Computed values

Compound & Case & Method & Remark & Quadrupole coupling C_Q of ¹⁷O [MHz] \\
\hline
amorphous InGaZnO₄ (a-InGaZnO₄) & O atom (bonded to 1 Ga and 2 Zn; 3.63 Å from the defect) at interstitial H (charge +1; as a hydroxyl; nearest metals Zn at 2.4 Å, Zn at 2.5 Å, Zn at 2.6 Å, In at 2.7 Å and Zn at 2.9 Å) & HSE06 on r2SCAN geometries & such values missed their lab check; a learned potential made the glass; includes a lasting rearrangement of the glass & 4.07 \\